DFT results

| crystal | system | method | atoms-in-molecules (AIM) charge of the reacting Ir atom at the transition state [e] | atoms-in-molecules (AIM) charge of the reacting Hf atom at the transition state [e] | atoms-in-molecules (AIM) charge of the reacting Cl atom at the transition state [e] |
|---|---|---|---|---|---|
| Ir(111) (clean surface) | reaction HfCl4 → HfCl3* + Cl*, simulation cell cross-section 1.02 nm² | r2SCAN+rVV10 | 0.06 | 2.24 | -0.42 |